Compound, Symmetry, Case, Functional, Remark, Result, expt.
PdPo₇O₁₆, P-1, -, r2SCAN, -, elastic shear modulus 33 GPa; Young's modulus of elasticity 85 GPa, -
Cu₂Ti₃Nb₂O₁₂, P-1, -, HSE06, -, V/N 12 Å³ per atom, -
Mg₃V₂O₈, R-3m, -, HSE06, -, HSE06 lattice thermal conductivity along the most conductive direction at 300 K 8.38 W/m-K, -
MgTi₅N₆, C2/m, -, "r2SCAN, for the best-conducting or the mean polarisation", above a zero of ε1 at 2.30 eV that is too damped to count, lowest plasmon energy for the most conductive or the average polarisation 11.93 eV, -
Cu₂MoO₄, C2/c, -, r2SCAN+U, -, density 5.47 g/cm^3; energy relative to competing phases 41 meV per atom, -
wurtzite ZnO, P63mc, -, r2SCAN, -, formation enthalpy -1.6 eV atom⁻¹, formation enthalpy -348.28 kJ/mol (298.15 K)
TaAsSe, Immm, -, r2SCAN+rVV10, -, density 9.91 g/cm^3; energy relative to competing phases 115 meV per atom; cohesive energy per atom 5.34 eV atom⁻¹; electronic DOS g(EF) 0.39 per eV per atom, -
InAl₄BiSb₄, R3m, (0001) face, r2SCAN+rVV10, may be polar, specific surface energy 0.8 J/m², -
Ge₂Si, Cmc2₁, -, HSE06, -, magnetization M 0.0 μB/atom, -
Tl₂Pb₂VO₅, P2₁/m, -, r2SCAN+U, the magnetic order is undecided, magnetization M 0.1 μB/atom, -
Ruddlesden-Popper Sr₂TiO₄, I4/mmm, -, "r2SCAN with the gap of HSE06, with independent particles", -, film extinction coefficient at 532 nm 0.00; film refractive index at 532 nm 2.13, -
K₂NaGaH₂F₄, I4/mmm, -, r2SCAN+rVV10, -, bulk elastic modulus 46 GPa, -